Calculated properties

formula & space group & case & theory & remark & result \\
\hline
(110) AlAg$_3$Au$_4$ surface & P4/mmm, No. 123 & film thickness 4.2 Å & DFT-PBEsol & - & vacuum work function 4.80 eV \\
IrTiSi & P31m, No. 157 & neutral vacancy on the Ti sublattice (V$_{Ti}$), 27-atom supercell & PBEsol+DMFT & - & maximum long-time d-shell magnetic moment in the paramagnetic phase 0.126 Bohr magnetons; maximum short-time (τ = 0) d-shell moment 1.585 Bohr magnetons \\
Cu$_3$AgPt & I4mm, No. 107 & neutral vacancy on the Cu sublattice (V$_{Cu}$) (next to 9 Cu and 4 Pt), 45-atom supercell & DFT-r2SCAN & - & density of states within about 0.4 eV of the Fermi energy 0.350 states/eV per atom \\
(110) NiIrGe$_2$ surface & Pmc2$_1$, No. 26 & film thickness 9.1 Å & DFT-PBEsol & - & density of states within about 0.2 eV of the Fermi energy 0.492 states/eV per atom \\
NaBiF6 & R-3 & Mg substituting for Na, 1 in 4 & DFT-HSE06 & doubtful: a missing or small moment may come from starting with too little spin, or none & calculated HOMO-LUMO gap 0.000 eV; net spin magnetic moment per cell 0.000 Bohr magnetons; largest single-site spin moment (m$_{max}$) 0.000 Bohr magnetons \\
Sb$_4$Te$_3$ & R$\bar{3}$m, No. 166 & Y incorporated on the Sb sublattice (Y$_{Sb}$) (6-fold site), 1 out of 16 & DFT-PBEsol & - & substitution energy E$_{sub}$ -2.81 eV \\
Ga$_3$InSc$_4$N$_8$ & P3m1, No. 156 & neutral vacancy on the Sc sublattice (V$_{Sc}$) (site 4 of 4), 48-atom supercell & r²SCAN+D3(BJ) & - & net spin magnetic moment per cell 3 Bohr magnetons; largest single-site spin moment (m$_{max}$) 0.696 Bohr magnetons \\
CuSrGe & P6$_3$/mmc, No. 194 & - & DFT-PBEsol & - & density of states within about 0.4 eV of the Fermi energy 0.688 states/eV per atom \\
Al$_6$Cu$_6$Ti & C2/m, No. 12 & Zn incorporated on the Al sublattice (Zn$_{Al}$) (site 2 of 3), 1 out of 12 & r²SCAN+rVV10+SOC & - & density of states within about 0.4 eV of the Fermi energy 0.320 states/eV per atom \\
Pd2NiTe6 & P-31m & (10-10) surface, 17.9 Å film & DFT-HSE06 & - & vacuum work function 4.74 eV \\
BaSi2-type SrGe$_2$ & - & neutral vacancy on the Ge sublattice (V$_{Ge}$) (site 2 of 3), 24-atom supercell & RS-DDH & - & calculated HOMO-LUMO gap 0.174 eV; net spin magnetic moment per cell 2 Bohr magnetons; largest single-site spin moment (m$_{max}$) 0.151 Bohr magnetons \\
Al$_4$Ca$_5$ & C2/m, No. 12 & - & DFT-PBEsol & - & density of states within about 0.4 eV of the Fermi energy 0.759 states/eV per atom \\
Co$_2$La$_3$Ge$_4$ & C2/m, No. 12 & Si incorporated on the Ge sublattice (Si$_{Ge}$) (3-fold site), 1 out of 12 & HISS & - & density of states within about 0.4 eV of the Fermi energy 0.304 states/eV per atom \\
In$_3$Ni$_2$ & P$\bar{3}$m1, No. 164 & Re incorporated on the Ni sublattice (Re$_{Ni}$), 1 out of 12 & DFT-HSE06 & - & density of states within about 0.4 eV of the Fermi energy 0.306 states/eV per atom \\
Ag$_2$Pd$_2$Sr$_7$ & Imm2, No. 44 & neutral vacancy on the Ag sublattice (V$_{Ag}$) (7-fold site), 33-site supercell, all Δμ = 0 relative to the elemental phases & SOGGA & doubtful: it includes the strain energy of another functional's geometry & ΔE$_f$ 0.27 eV \\
(001) NiDySi$_2$ surface & Cmcm, No. 63 & film thickness 3.9 Å & DFT-PBEsol & not the ground state & near-E$_F$ spin polarization -61.72 %; largest single-site spin moment (m$_{max}$) 4.670 Bohr magnetons \\
Al$_2$Ga$_3$PAs$_4$ & P1, No. 1 & S incorporated on the As sublattice (S$_{As}$) (site 4 of 4), 1 out of 12 & DFT (LDA) & doubtful: it includes the strain energy of another functional's geometry & substitution energy E$_{sub}$ 0.21 eV \\
(11$\bar{2}$0) InCdTlBr$_6$ surface & P312, No. 149 & film thickness 10.5 Å & DFT-HSE06 & - & specific surface energy 0.09 J/m^2 \\
(111) Al$_2$Y$_6$C surface & Fm$\bar{3}$m, No. 225 & film thickness 11.1 Å & DFT-r2SCAN & - & calculated energy band gap 0.00 eV \\
NiAs-type TiSe & P6$_3$/mmc, No. 194 & Bi incorporated on the Ti sublattice (Bi$_{Ti}$), 1 out of 18 & DFT-HSE06 & - & substitution energy E$_{sub}$ 5.01 eV \\
PdPtSi & Pm, No. 6 & Ga incorporated on the Pt sublattice (Ga$_{Pt}$) (site 1 of 3), 1 out of 12 & DFT (LDA) & doubtful: it includes the strain energy of another functional's geometry & substitution energy E$_{sub}$ 1.93 eV \\
(10$\bar{1}$0) GaScMg surface & P$\bar{6}$2m, No. 189 & film thickness 18.1 Å & r²SCAN+D3(BJ)-ATM & - & calculated energy band gap 0.00 eV \\
(100) Bi$_2$AuY surface & P4/nmm, No. 129 & film thickness 9.2 Å & HSEsol & - & vacuum work function 3.96 eV \\
Ti3MoS4Se2Te2 & Cm & - & r²SCAN+D3(BJ)-ATM & doubtful: it includes the strain energy of another functional's geometry & mixing enthalpy with respect to Pm Mo$_2$S$_2$SeTe and Pm Ti$_2$S$_2$SeTe 33.62 meV atom⁻¹ \\